First-principles data

Formula; Space group; System; experimental value; Functional; Remark; Result
SnB2O3Br2; P31m; -; -; r²SCAN+rVV10; without LO-TO splitting; top zone-centre optical mode 1135 cm-1
Ti2IrCo5; Amm2; -; -; HSE; -; formation energy 0.10 eV/atom
Nb3Mo3Al2; R32; on the lattice of W3Mo3Al2; -; GGA-PBEsol; -; calculated energy band gap 0.00 eV
Ca2AlNbO6; I4/m; -; -; HSE; -; calculated energy band gap 4.96 eV
Y2CoRu3P4; C222; biaxially strained by +2% in the (001) plane; -; vdW-DF3-opt2; -; DOS within ~0.2 eV of EF 0.566 states/eV per atom
RuBiSe; P21/c; -; -; PBE0; -; calculated energy band gap 1.51 eV
Pb2SnF8; C2/m; -; -; HSE; -; "theoretical density 6.015 g/cm3; average nearest-neighbor distance 2.108 Å; lattice parameter a 10.57 Å; b 7.750 Å; lattice constant c 4.870 Å; conventional unit cell angle β 108.5 °"
zircon-type lutetium phosphate; -; P = 6 GPa; LuPO4 (I41/amd) at ambient pressure: refractive index = 1.675 (at 589 nm, in the basal plane); r²SCAN; -; "minimum optical phonon frequency ω_min at the Γ point (imaginary modes negative) 93.05 cm-1; ε∞ (isotropic average) 3.202; n_avg (long-wavelength limit, mean over directions) 1.789; ne − no 0.086"
BaSrTe2; P4/mmm; -; -; r²SCAN; -; atomic volume 41.1 A^3/atom
AsSBr; P21/m; -; -; r²SCAN+D3(BJ); -; atomic volume 25.5 A^3/atom
YScSn; P4/nmm; -; -; DFT-LDA; -; atomic volume 24.7 A^3/atom
La2IrNi; R3m; -; -; HSE06+D3(BJ); without LO-TO splitting; top zone-centre optical mode 285 cm-1
Pb2SnSSe2; I4mm; -; -; GGA-PBEsol; -; calculated energy band gap 0.39 eV
α-cristobalite germanium dioxide; P41212; [100] axis strained uniaxially by +0.75%; -; r²SCAN-L; -; "energy difference ΔE with respect to the unstrained lattice -0.268 meV/atom; longitudinal stress in uniaxial tension (+) or compression (−) 0.274 GPa"
Cd3ZnSe3Te; Pm; -; -; EV93; -; hole eff. mass (directional harmonic avg.) 0.311 m₀
TiMo3C2P2; P3m1; -; -; HSE03+SOC; -; calculated energy band gap 0.00 eV
InHgF3; Pm-3m; -; -; PET-MAD-S 1.6 (machine-learned potential); -; "VRH shear modulus G 10.52 GPa; Hill Young's modulus EH 29.84 GPa; elastic modulus C11 96.39 GPa; elastic modulus C12 43.47 GPa; elastic modulus C44 5.03 GPa; Voigt-Reuss-Hill Poisson ratio ν_VRH 0.419"
BaCa2Al; P4/mmm; -; -; r²SCAN; -; "basal-plane ρλ 15.69 10⁻¹⁶ Ω m²; ρλ product along [001] 15.69 10⁻¹⁶ Ω m²"
GaSb3STe5; R3m; P = 1 GPa; -; rVV10; -; minimum optical phonon frequency ω_min at the Γ point (imaginary modes negative) 20.72 cm-1
LiTlZrF6; P312; -; -; PBEsol0; -; calculated minimum vertical band gap 7.695 eV
RbLi2SbBr6; R-3; biaxially strained by +0.8% in the (0001) plane; -; HSE; without LO-TO splitting; top zone-centre optical mode 252 cm-1
TiRh5; Cmmm; P = 10 GPa; -; r²SCAN; -; "lattice parameter a 3.760 Å; b 11.36 Å; lattice constant c 3.768 Å; theoretical density 11.61 g/cm3; average nearest-neighbor distance 2.653 Å; shortest Ti–neighbor distance in the first coordination shell 2.648 Å"
IrNiSi2; Pmm2; -; -; GGA-PBEsol; without LO-TO splitting; top zone-centre optical mode 396 cm-1
hexagonal cadmium telluride; -; biaxially strained by +2% in the (11-20) plane; -; Stillinger-Weber (force field); -; minimum optical phonon frequency ω_min at the Γ point (imaginary modes negative) 46.87 cm-1
SrSn2Te3; P-3m1; -; -; rSCAN; -; CBM effective mass 0.19 m₀
CaGaSiN; P4/nmm; -; -; r²SCAN; -; "theoretical density 3.743 g/cm3; average nearest-neighbor distance 2.031 Å; lattice parameter a 3.959 Å; lattice constant c 8.596 Å; mean Ga-site bond distance (CN = 4) 2.482 Å"
Sr3SeTe2; P-3m1; -; -; PBEsol+D3(BJ); -; hole eff. mass (directional harmonic avg.) 0.380 m₀
W2S3O3; C2/m; -; -; PET-MAD-S 1.6 (machine-learned potential); -; bulk elastic modulus 53 GPa
MnGaP2O8; C2; -; -; GGA-PBEsol; -; formation energy -2.07 eV/atom
VRuPtAu; Pmmm; +3% biaxial strain in the (100) plane; -; r²SCAN; "doubtful; without LO-TO splitting"; top zone-centre optical mode 199 cm-1
TlHfS2Cl; P21/m; -; -; r²SCAN+SOC; -; atomic volume 26.6 A^3/atom
TiAu3In2; P4/mmm; -; -; HSE12s; -; calculated energy band gap 0.00 eV